Computed values

Q: What does r²SCAN give for BaSrLa4Cd2O10 [I422] (remark: without LO-TO splitting)?
A: The top optical phonon is 631 cm-1.

Q: What does PET-OMAD-S (machine-learned potential) give for Zn₃Sn₂S₃Se₂ [R3m, no. 160] (at 2 GPa) (remark: without LO-TO splitting)?
A: The top optical phonon is 259 cm-1.

Q: What does GGA-PBEsol give for Ba₄ZnO₅ [I4, no. 79] (remark: without LO-TO splitting)?
A: The top optical phonon is 456 cm-1.

Q: What does HSE06 give for MnCo₅Ni₂ [I4/mmm, no. 139] (remark: without LO-TO splitting)?
A: The top optical phonon is 315 cm-1.

Task: estimate the SevenNet-l3i5 (machine-learned potential) result for TiZnAl₂ [I4/mmm, no. 139] (remark: without LO-TO splitting).
Answer: top optical phonon 321 cm-1

Q: What does GGA-PBEsol give for CrPt2Ni2 [C2/m] (remark: not the ground state; without LO-TO splitting)?
A: The top optical phonon is 248 cm-1.

Q: What does MACE-MPA-0 (machine-learned potential) give for La3P2O [Immm] (remark: without LO-TO splitting)?
A: The top optical phonon is 260 cm-1.

Q: What does GGA-PBEsol give for SrAl2C2 [P-3m1] (remark: without LO-TO splitting)?
A: The top optical phonon is 559 cm-1.